(10-10)-oriented Nb2CN surface (R-3m), 5.4 Å film
functional: DFT-LDA
E_vac − EF: 4.48 eV